First-principles data

Formula & Space group & System & Functional & Remark & Result \\
\hline
amorphous InZnO_x (In/Zn = 1/5) & - & Zn atom (bonded to 5 O; to 4 O without the defect; 3.71 Å from the defect) at an O vacancy (charge 0; the missing O was bonded to 1 In and 3 Zn; nearest metals In at 2.1 Å, Zn at 2.2 Å, Zn at 2.5 Å, Zn at 2.7 Å and Zn at 3.1 Å) & LAK on r2SCAN geometries & such values missed their lab check; a learned potential made the glass; it may ionize in a larger cell & C_Q(⁶⁷Zn) -24.7 MHz \\
CHCHCHC adsorbed on Rh(100) & - & - & r2SCAN+rVV10//rev-vdW-DF2 & the same calculation in rev-vdW-DF2 missed its lab check & formation energy referenced to gas-phase CH4 and H2 3.70 eV \\
a single Ta adatom on Ru(10-10) & - & - & transition-state theory on RPBE with PBEsol's prefactor & the same calculation in r2SCAN+rVV10 missed its lab check on barriers; the slab's magnetism may be an artefact & per-path rate constant for hopping in the lowest-barrier direction at 25 °C 4.4e+07 s⁻¹; per-path rate constant for hopping in the lowest-barrier direction at 100 °C 4.3e+08 s⁻¹; per-path rate constant for hopping in the lowest-barrier direction at 250 °C 6e+09 s⁻¹; per-path rate constant for hopping in the lowest-barrier direction at 400 °C 2.5e+10 s⁻¹ \\
amorphous InGaO_x (In/Ga = 2/1) & - & Ga atom (bonded to 5 O at 1.83 to 2.09 Å), defect-free, quenched sample 4 & LAK on r2SCAN geometries & such values missed their lab check; a learned potential made the glass & nuclear quadrupole coupling constant C_Q of ⁷¹Ga 12.9 MHz \\
α-Al2O3 & - & defect pair of a H interstitial defect and a Ca atom occupying an Al lattice site, in its lowest form at each charge & DD-r2SCAN & not checked against measurements & (+/0) defect level above the top of the valence band 1.68 eV; pressure dependence of the (+1/0) level above EV, d(ET − EV)/dP 2 meV/GPa; pressure coefficient of the energy separation from the (+1/0) level up to the CBM 48 meV/GPa \\
MoS2 & - & S knock-on, 2H polytype, bonded to 3 Mo, 150-atom cell at 0 K, at r2SCAN+rVV10's lattice, kicked about 3° off the line of one of its bonds, towards that neighbour, 3° from pointing at a bonded neighbour, 47° from the c axis, on a line that passes 0.1 Å from the Mo atom 2.4 Å ahead, one trajectory after a recoil of 24.8 eV & r2SCAN molecular dynamics & - & distance of the primary knock-on atom (PKA) from its initial position at 3.71 fs 0.45 Å; distance of the primary knock-on atom (PKA) from its initial position at 5.69 fs 0.67 Å; distance of the primary knock-on atom (PKA) from its initial position at 7.98 fs 0.88 Å; distance of the primary knock-on atom (PKA) from its initial position at 12.42 fs 1.00 Å; distance of the primary knock-on atom (PKA) from its initial position at 18.01 fs 0.73 Å; distance of the primary knock-on atom (PKA) from its initial position at 26.26 fs 0.23 Å \\
HfF4 bulk phase & C2/c & etch reaction HfF4(s) + 3 NH3(g) → HfF(NH2)3(g) + 3 HF(g) & RPBE//r2SCAN+rVV10 & only r2SCAN+rVV10 has a lab check's verdict & overall reaction energy per atom removed 4.15 eV \\
Si3H8* → SiH3SiH2SiH2* + H* step on Co/Si-terminated CoSi(100) carrying 3.2 preadsorbed N,N'-dimethylacetamidinate (Me-amd) ligands per nm² & - & 1.56 nm² cell, Me-amd: N,N'-dimethylacetamidinate & rev-vdW-DF2 & the layer has a lower arrangement that the search missed & transition-state Si–H bond length for the bond being broken 2.02 Å; abs(ν_imag) at the TS, rigid slab 962 cm^-1; transition-state net Bader charge of the adsorbate -0.51 e; zero-point energy correction to the forward activation energy -0.07 eV \\
interstitial H near the interface of SiO2 on relaxed Si0.75Ge0.25(001) & - & 8.6 Å into the Si0.75Ge0.25 from interface 1, bonded to 2 Si at charge +1, bonded to 1 Si at charge -1 & hybrid DFT (HSE06) & one site in one model; this method missed its lab check & 29Si isotropic hyperfine interaction at the main spin-bearing atom, charge state 0 -158.1 MHz \\
α-cristobalite SiO2(101) surface with 4.9 single silanol groups per nm² & - & band of the antisymmetric Sn-N stretch of N bonded to two C and Sn (mixed with the skeletal bend at N bonded to two C and Sn; 2 modes per cell) at the reacting site after the step O-SiMe3* + Sn(NMe2)4 → O-Sn(NMe2)3* + SiMe3(NMe2) (earlier: SiMe3(NMe2) binds at O-H and loses NMe2 as HNMe2), 1.6 nm² cell & DFT-PBEsol & the product may have lower forms & average length of the stretching bonds 2.050 Å \\
amorphous phase of In-Ga-Zn-O with 2:1:3 cation stoichiometry & - & O atom (bonded to 1 In, 1 Ga and 1 Zn; 3.35 Å from the defect) at an O vacancy holding one H (charge +1; as H on metal; the missing O was bonded to 1 In and 2 Zn; nearest metals Zn at 1.8 Å, In at 2.0 Å, Zn at 2.6 Å, Zn at 3.4 Å and Zn at 3.4 Å) & LAK on r2SCAN geometries & such values missed their lab check; a learned potential made the glass & oxygen-17 quadrupolar coupling C_Q 4.04 MHz \\
hydroxylated monoclinic HfO2(-111), with 2.3 terminal OH, 2.3 bridging OH and 2.3 H2O per nm² & - & one impact of a neutral 50 eV Ar atom, incident along the normal, aimed at a point 0.1 Å from the highest Hf atom, on a line that passes 1.78 Å from O 1.0 Å below the top and 0.10 Å from Hf 2.1 Å below the top, slab at 0 K, at the moment of the greatest force on the projectile & r2SCAN molecular dynamics & the pseudopotentials make the closest collision's repulsion too high; the total energy wasn't well conserved; one trajectory, not a mean & kinetic energy E_kin of the bombarding particle 0.87 eV \\
interstitial Si near the interface of HfO2/SiO2 on Si(001) & - & 2.5 Å into the amorphous HfO2 from interface 2, the first interface of SiO2 with HfO2, bonded to 1 Hf + 3 O at charge +2, bonded to 1 Hf + 3 O at charge 0 & hybrid DFT (HSE06) & one site in one model; this method missed its lab check & 177Hf isotropic hyperfine interaction at the main spin-bearing atom, charge state +1 305.4 MHz \\
interstitial Ag in amorphous La2O3 & - & mean over cells' lowest sites & HSE06 on r2SCAN geometries & not checked against measurements; a learned potential made the glass & (+/-) defect level above the top of the valence band 2.90 eV \\
RhSi & P2_13, cubic & freestanding 1.69-nm-diameter nanowire oriented along the [100] direction, 82 atoms per repeat, as Rh41Si41 & RPBE on rescaled r2SCAN geometries & this method missed its lab check on elements' work functions; partly reconstructed from the ideal cut & electron work function 4.54 eV \\
MoH2(EtCp)2 adsorbed on Mo(110) precovered with 9.1 NH per nm² & - & 1.75 nm² cell & optB88-vdW//rev-vdW-DF2 & the same calculation in rev-vdW-DF2 missed its lab check on clean surfaces; the layer rearranges into a higher form than its reference, and a lower one may exist; an adsorbate's ring lies on the surface, and has nearly left its metal; it may split as it lands; the layer has a lower arrangement that the search missed & shift in adsorption energy vs. the clean surface (positive if weaker) 2.30 eV \\
amorphous phase of In-Ga-Zn-O with 2:3:1 cation stoichiometry & - & In atom (bonded to 5 O and 1 H; to 6 O without the defect; 2.07 Å from the defect) at an O vacancy holding one H (charge +1; as H on metal; the missing O was bonded to 1 In, 2 Ga and 1 Zn; nearest metals Ga at 1.8 Å, Zn at 2.2 Å, In at 2.4 Å, Ga at 3.1 Å and Zn at 3.5 Å) & DFT (r2SCAN) & not checked against measurements; a learned potential made the glass; includes a lasting rearrangement of the glass; without the cell's charged background, about 0.2 eV higher per unit of positive charge; with the core hole its sign may differ & In 1s binding energy shift in the initial-state approximation, relative to the In mean in the pristine film 0.13 eV; initial-state contribution to the In 1s binding energy shift, referenced to the same atom with no defect present -0.10 eV \\
cation-codoped polar orthorhombic ZrO2 containing Mg (3.12% of cation sites) and W (3.12% of cation sites) & - & stress-free, one quasi-random Zr30MgWO64 cell, uniform polarization reversal with oxygen crossing the cation planes, through Pbcm & r2SCAN+rVV10 & this method missed its lab check; real films switch at far lower fields & intrinsic coercive field from the maximum slope of the switching path, forward 13.8 MV/cm; intrinsic coercive field from the maximum slope of the switching path, backward 13.8 MV/cm \\
β-Si3N4 (0001) surface without adsorbates & - & N atom (bonded to N) of intact adsorbed N2, coverage 0.67 per nm² & r2SCAN+rVV10 & the surface is metastable, as it has a lower form & N-N bond distance 1.09 Å; height relative to the topmost heavy atom of the surface before adsorption 2.3 Å \\
amorphous phase of In-Ga-Zn-O with 2:1:1 cation stoichiometry & - & Zn atom (bonded to 5 O at 1.93 to 2.26 Å), defect-free, quenched sample 8 & r2SCAN with semicore states & such values missed their lab check; a learned potential made the glass & C_Q(⁶⁷Zn) 30.7 MHz \\
Ge & - & defect pair of a Li interstitial defect and substitutional B, at the measured lattice, charge 0, C3v symmetry, local vibrational mode: the 2nd highest of 4, 2-fold degenerate & DFT (r2SCAN) & may depend on the cell's size and k-points & fractional contribution of the defect's boron atom to the kinetic energy of the mode 0.93; mode KE fraction on one Ge at 2.20 Å from defect B (max. of 3 values) 0.02; mode KE fraction on one Ge at 2.20 Å from defect B (2nd highest of 3 values) 0.02; 3rd largest fractional contribution to the mode kinetic energy among the 3 Ge neighbors 2.20 Å away from the B of the defect 0.02 \\
bare tetragonal SrTiO3(001), SrO-ended & - & ordered monolayer of the thiol C12H26S (R-SH → RS* + H*, R = dodecyl, H* on a surface anion), 4.95 molecules per nm², 3 per cell & optB88-vdW on rev-vdW-DF2 geometries & this kind of calculation missed its lab check; such changes were mostly too negative; protons moved, so the layer isn't quite the equation's product & ΔΦ (vacuum level shift, no band bending) 1.96 eV \\
amorphous In-Ga-Zn oxide (In:Ga:Zn = 1:4:1) & - & Zn atom (neighbours O at 1.99, 2.07, 2.11 and 2.49 Å; H at 1.72 Å; nearest metal Ga at 2.93 Å; 1.72 Å from the defect) at an O vacancy holding two H (charge +2; as one H on metal and a hydroxyl; the missing O was bonded to 1 In, 1 Ga and 1 Zn; nearest metals Ga at 2.1 Å, Zn at 2.2 Å, In at 2.7 Å, Ga at 2.8 Å and Zn at 3.1 Å) & HSE06 ΔSCF on r2SCAN geometries & not checked against measurements; a learned potential made the glass; without the cell's charged background, about 0.2 eV higher per unit of positive charge & Zn 2p core-level binding energy shift relative to the Zn average in the defect-free film 1.05 eV \\
a-In2O3 & - & In atom (bonded to 6 O at 2.12 to 2.26 Å), defect-free, quenched sample 6 & LAK on r2SCAN geometries & such values missed their lab check, which had only other elements; a learned potential made the glass & ¹¹⁵In NQCC (C_Q) 168 MHz \\
β-Ga2O3 & - & defect pair of a N atom occupying an O lattice site and a Ca atom occupying a Ga lattice site, charge +3, at a 6-fold site of Ga and a 3-fold site of O, C1 symmetry, atom: the defect's N, with 2 O as neighbours & DFT (r2SCAN) & - & O–N–O bond angle 109 degrees \\
GaN & - & defect pair of a P atom occupying a N lattice site and a Ca atom occupying a Ga lattice site, net spin 0 μB at charge +1 and 1 μB at charge 0, in a metastable form at charge +1 & HISS + one-dimensional multiphonon theory with HSE06 coupling & it has rearranged away from the named sites; a lower electronic state was found; one vibration describes it poorly; other routes probably dominate; such values missed their lab check badly, and real capture can be far faster & direct nonradiative multiphonon hole capture cross section at T = 300 K, initial charge state 0 1.9e-22 cm² \\
amorphous phase of In-Ga-Zn-O with 1:1:4 cation stoichiometry & - & O atom (bonded to 2 In and 1 Zn; 3.41 Å from the defect) at an O vacancy holding one H (charge -1; as H on metal; the missing O was bonded to 1 Ga and 2 Zn; nearest metals Zn at 1.4 Å, Ga at 1.8 Å, Zn at 2.0 Å, Zn at 3.4 Å and In at 3.6 Å) & HSE06 on r2SCAN geometries & such values missed their lab check; a learned potential made the glass; it may ionize in a larger cell; metals trap two of the electrons, and in HSE06 such forms are almost never as stable as charge +1 & oxygen-17 quadrupolar coupling C_Q 6.30 MHz \\
P substituting for Ir at the coincidence interface of IrAl(110) with O-terminated α-quartz SiO2(0001) & - & one solute atom per 1.27 nm², matched at 10:6 surface cells, rotated by 0°, SiO2 strained by 1.4% and -0.6% & DFT (r2SCAN) & not checked against measurements; an idealized interface, with no sites tried inside the SiO2; the partner has distorted; the host has moments that may be an artifact; the fracture surfaces are metastable; a lower, rearranged form isn't counted; the conductor would break within itself first; the bare oxygen-rich face may have a lower form & fracture-surface segregation energy of a substitutional solute relative to bulk IrAl, solute on the IrAl side (negative if bound) -5.30 eV \\
zinc-blende SiGe & F-43m & Sb on Si's site next to interstitial F, an ordered alloy, charge 0, Cs symmetry, local vibrational mode: the highest of 5 found about its light atoms, mostly of atoms other than the defect's F & DFT (r2SCAN) & the defect has a further local mode, which wasn't calculated & harmonic vibrational wavenumber 427 cm^-1; ω_harm (64-site cell, 1 k-point) 430 cm^-1; harmonic vibrational frequency with silicon-30 substituted for silicon-28 at a site 1.84 Å from the defect's fluorine atom 422 cm^-1 \\
free-standing (-111) slab of monoclinic (P21/c) Hf0.5Zr0.5O2 with 6 cation layers & - & Hf and Zr in alternate planes, with 2 H2O taken up on each face, doped with 2 Y for Hf and 1 O vacancy per 44 Å² cell, dopants in the middle layers & r2SCAN+rVV10 & not checked against measurements & average effective coordination number (ECN) of yttrium atoms 6.4; average Y bond length 2.259 Å; average Bader effective charge of Y 2.24 e; d_min(Y–Y) 4.01 Å; d_min(Y–V_O) 2.13 Å; bond-vector change averaged over bonds far from the dopants 0.06 Å \\
interstitial H in amorphous In-Ga-Sn oxide (In:Ga:Sn = 4:1:1) & - & 155-atom sample no. 4 & DFT (r2SCAN) & a learned potential made the glass; not checked against measurements; the RPA puts such levels lower in energy & (+1/-1) CTL below the CBM (minimum-energy site for each charge, hydridic H only at -1) -1.41 eV; (+1/-1) charge transition level below the conduction band minimum, between the most stable site of each charge state -1.26 eV \\
diamond cubic Si & Fd-3m & Sr on Si's site, charge +1, 1 unpaired electron, Sr relaxed off the site, no free-carrier scattering & PBEsol (partly with r2SCAN force constants) + T-matrix and Boltzmann transport & the same calculation in r2SCAN missed its lab check on dopants that give free carriers; leaves out scattering by the defect's spin or reorientation; rough, as its spin state depends on the k-points; rough, as an atom is too loosely held to be harmonic; rough, as it relaxed to another structure than r2SCAN's; that move may be an artifact of one k-point; sensitive to a small gap between the defect's levels & critical defect concentration for a 10% drop in κL at 300 K 4.6e+17 per cm³; critical defect concentration for a 50% drop in κL at 300 K 1.5e+19 per cm³ \\